Computed values

Ca2AgZn2P3 (No. 194), sulfur on the phosphorus site (SP) (4-fold site), 1 in 18; BEEF-vdW (remark: doubtful: it includes the strain energy of another functional's geometry); substitution energy E_sub -0.24 eV
Ti10CuSb5 (No. 5), neutral titanium vacancy defect (VTi) (15-fold site), 32-atom cell; GGA-PBEsol; electronic density of states near the Fermi level (within about 0.4 eV) 1.003 states/eV per atom
HfTaSb2 (No. 4); DFT-LDA; mean atomic volume 20.1 Å3/atom
(1 0 0) InAl4PSb4 surface (No. 82), 19.2 Å film; r2SCAN meta-GGA; ionization potential 5.19 eV